Simulation summary

When the As-N pair (As_Si–N_i) in Si (total magnetic moment 0 μB for q = +2 and 1 μB for q = +1) is calculated with DFT-r2SCAN (remark: one charge is never the lowest (negative U); the pair isn't bound at some charges; other motions may carry the capture; one charge would lose its carrier to a band; such barriers missed their lab check, and real ones can be far lower), the Marcus barrier for electron capture in charge state +2 is 1.13 eV. When a Ga atom (bonded to 5 O at 1.83 to 2.31 Å) in amorphous indium gallium oxide with an atomic In:Ga ratio of 1:5 (pristine, quenched model 7) is calculated with HSE06 on r²SCAN geometries (remark: such values missed their lab check; a learned potential made the glass; the sign means little, as η is near 1), the gallium-71 quadrupolar coupling C_Q is -11.2 MHz. We ran ωB97M-V//ωB97X-D3(BJ) on the product complex of the gas-phase silylation Zn(C2H5)2 + Si2Cl6 → Zn(SiCl3)(C2H5) + SiCl3CH2CH3 (singlet) (remark: not checked against measurements) and found that its ΔH_298 with respect to the isolated reactants is -113.5 kJ/mol. We ran r²SCAN+rVV10 on rescaled r²SCAN geometries on interstitial P (P_i) in MoN [Pnma] (ground-state site, P source gas: P2) (remark: not checked against measurements; the defect's cell may have distorted, which slightly raises its energy; the small cell strains the interstitial, raising its energy) and found that its solution energy without ZPE correction is 3.53 eV and its energy of solution corrected for zero-point vibrations using r2SCAN frequencies is 3.59 eV. When Nb on Hf's site next to a vacancy of O in monoclinic HfO2 [P21/c] (charge -2, spin 1/2, on the O site with 4 Hf at a mean 2.20 Å, about C1 symmetry, nucleus: Nb with 6 O at 2.08 to 2.36 Å, part of the defect and with the most spin) is calculated with r²SCAN on HSE06 geometries (remark: transition-metal guests' couplings missed their lab check; the orbital term is left out, and may be large; in a test radical the isotropic part was over 25% off the all-electron value), the axial part (A∥ − A_iso)/2 of the niobium-93 hyperfine tensor is -60.2 MHz. When the etch step *Ga + *AsH2 + HCl(g) → *Ga-Cl + AsH3(g) (HCl turning AsH2 into AsH3, with its Cl going to Ga; once the site has reacted with 2 HCl) on clean In0.5Ga0.5As(110) surface (simulation box with 1.46 nm² in-plane area) is calculated with rev-vdW-DF2//r²SCAN+rVV10 (remark: not checked against measurements; other bonds change too; the alloy is an ordered stand-in), the reaction energy E_rxn (separated reactants to separated products, best of the sites sampled) is -0.83 eV. We ran PBEsol on HSE06 geometries on Os at the Al position (Os_Al) in AlN (charge +3, spin 1, about C3v symmetry, nucleus: Al with 4 N at 1.85 to 2.00 Å, 3.21 Å from the atom with the most spin, mean of 6 alike) and found that its aluminum-27 nuclear quadrupole coupling eQV_zz/h is 11.7 MHz and its net unpaired spin inside the atomic Voronoi polyhedron is 0.012 electrons. We ran r²SCAN on HSE06 geometries on the F-N pair (F_O–N_O) in HfSiO4 [I41/amd] (charge +1, spin 1/2, about Cs symmetry, nucleus: Hf with 6 O at 2.03 to 2.23 Å, 1 N at 2.28 Å and 1 F at 2.31 Å, 2.28 Å from the atom with the most spin) (remark: the isotropic part lacks core polarization) and found that its isotropic hyperfine coupling constant of ¹⁷⁷Hf is -17.5 MHz and its ¹⁷⁷Hf dipolar HFC A_dip (A∥ = A_iso + 2A_dip) is -0.78 MHz. When an O atom (neighbours Ga at 1.81 Å (which has 4 O), Zn at 1.94 Å (4 O), Zn at 2.02 Å (4 O), Zn at 2.21 Å (4 O)) in amorphous Ga-Zn oxide (Ga:Zn = 1:2) (defect-free, quenched sample 4, 1 eV broadening, energy scale calibrated to ZnO's measured peak) is calculated with LAK with a full core hole on r²SCAN geometries (remark: not checked against measurements; a learned potential made the glass), the O K-edge σ_abs at peak 1 of 3 is 1.01 Mb, the σ_abs at O K-edge peak 2 of 3 is 0.96 Mb and the σ_abs at the 3rd of 3 O K-edge peaks is 0.62 Mb. When Fe at the Ga position (Fe_Ga) in corundum-type Ga2O3 (q = +2, 3 unpaired spins) is calculated with DFT-r2SCAN, the Fe displacement from the ideal lattice site is 0.13 Å. When Ru on the Ti sublattice at the (131) twin in C54 TiSi2 (2.74 solute atoms nm⁻², cell setting with a shortest and c longest) is calculated with DFT-r2SCAN, the nearest-neighbour Ru–Si spacing (minimum) is 2.42 Å, the Bader-analysis charge state of the ruthenium solute (negative = electrons gained) is -0.87 e and the normal expansion relative to the clean grain boundary is 0.06 Å. When the gas-phase dissociative ionization e⁻ + HfCl3(SMe) → HfCl3 + SMe⁺ (rearranged) + 2 e⁻ is calculated with r²SCAN-D4//ωB97X-D3(BJ) (remark: not checked against measurements), the thermochemical threshold Eth(0 K) is 11.80 eV.